Computed values

At the r2SCAN level, YHfCu10 in Pmmm shows a unscreened plasma energy of free electrons of 5.10 eV, a least unscreened plasma energy over polarisations of 4.26 eV, a lowest plasmon of 13.10 eV, a plasmonic quality −ε1/ε2 at 633 nm of 0.71, a sunlight absorbed by an opaque piece of 30 % and a daylight through a 10 nm film of 34 %.

At the r2SCAN level, Sc2CuIn in Fm-3m shows a unscreened plasma energy of free electrons of 3.17 eV, a lowest plasmon of 12.72 eV, a sunlight absorbed by an opaque piece of 50 %, a daylight through a 10 nm film of 33 % and a mean interband ε2 from 800 to 2500 nm of 24.

At the r2SCAN level, Ba2Au4ZnGa3 in P-4m2 shows a unscreened plasma energy of free electrons of 4.28 eV, a least unscreened plasma energy over polarisations of 4.07 eV, a lowest plasmon of 10.54 eV, a plasmonic quality −ε1/ε2 at 633 nm of 0.47, a sunlight absorbed by an opaque piece of 35 % and a daylight through a 10 nm film of 24 %.

At the r2SCAN level, BaAl3Si in I4mm shows a unscreened plasma energy of free electrons of 4.29 eV, a least unscreened plasma energy over polarisations of 2.68 eV, a lowest plasmon of 12.41 eV, a sunlight absorbed by an opaque piece of 42 %, a daylight through a 10 nm film of 16 % and a width of hyperbolic range of 0.00 eV.